cubic Tl₄AsBi₃ (space group P4̄3m) was studied in DFT-HSE06, where its formation energy equals 0.16 eV atom⁻¹.
Within DFT-r2SCAN, Ca4Bi2O (space group I4/mmm) is found to have a mean atomic volume of 26.6 Å^3/atom.
HfTi2SiO8 (space group Imm2) was studied in DFT-HSE06, where its mean atomic volume equals 10.2 Å^3/atom.
MgY4Ga3 (space group P4/mmm) was studied in PET-OMat-S (machine-learned potential), where its lowest zone-center optical phonon frequency (negative if imaginary) equals 62.45 cm^-1.
Within HISS, hexagonal MoRu₃Co₂ (space group P6̄m2) is found to have a calculated VBM–CBM gap of 0.00 eV.
Within PET-OMat-S (machine-learned potential), tetragonal ReAlPb (space group I4mm) (remark: without LO-TO splitting) is found to have a maximum zone-center phonon frequency (no LO-TO splitting) of 305 cm^-1.
Within DFT (LDA), tetragonal Li₂PbGeS₄ (space group I4̄2m) (-1.2% strain applied along the [001] axis) is found to have a strain energy per atom of 0.423 meV atom⁻¹ and a uniaxial stress (tension positive) of -0.583 GPa.
Within DFT-HSE06, TaCoRh (space group C2/m) (-0.5% biaxial strain in the (001) plane) is found to have a calculated VBM–CBM gap of 0.00 eV.